DFT results

InVI3 (Pnma) was studied in r2SCAN+U+rVV10, where its density ρ equals 5.37 g/cm³ and its energy above the convex hull of competing phases equals 82 meV per atom.
Within r2SCAN+rVV10, SnAs2O5 (P2/c) is found to have a net magnetic moment μ of 0.00 μB/atom.
The (001) surface of Au4O5Te (I-4m2) was studied in r²SCAN, where its surface energy σ equals 0.51 J/m^2.
Cu6Sn (C2/m) was studied in r²SCAN, where its net magnetic moment μ equals 0.00 μB/atom.
Mg2NiRh5B2 (P4/mbm) was studied in r²SCAN, where its density ρ equals 8.58 g/cm³, its energy above the convex hull of competing phases equals -32 meV per atom, its cohesive energy of the solid equals 5.26 eV/atom and its total DOS at the Fermi energy equals 0.37 per eV per atom.
MgGeSb2 (I-42d) was studied in r2SCAN+rVV10, where its density ρ equals 4.55 g/cm³, its energy above the convex hull of competing phases equals 94 meV per atom and its cohesive energy of the solid equals 2.98 eV/atom.
Ca3CdSe4 (Pm-3m) was studied in r2SCAN+rVV10, where its net magnetic moment μ equals 0.00 μB/atom.
KCu2Cl4F (P21/c) was studied in r²SCAN, where its density ρ equals 2.83 g/cm³, its energy above the convex hull of competing phases equals 17 meV per atom and its cohesive energy of the solid equals 3.17 eV/atom.